DFT results

compound	symmetry	theory	result
ReFeNi2	Pmmn	r²SCAN	ρ_calc 12.33 g cm⁻³; E_compound − E_competing phases 185 meV per atom; E_coh per atom 5.31 eV per atom; Fermi-level density of states 0.89 per eV per atom
trigonal CaMn2As2	P-3m1, no. 164	r²SCAN	ρ_calc 4.62 g cm⁻³; E_compound − E_competing phases -117 meV per atom; E_coh per atom 3.77 eV per atom
monoclinic V2SiO6	C2, no. 5	r²SCAN+U	ρ_calc 3.38 g cm⁻³; E_compound − E_competing phases 65 meV per atom
Sr3PbO	P63/mmc	r²SCAN	ρ_calc 5.68 g cm⁻³; E_compound − E_competing phases 29 meV per atom; E_coh per atom 3.85 eV per atom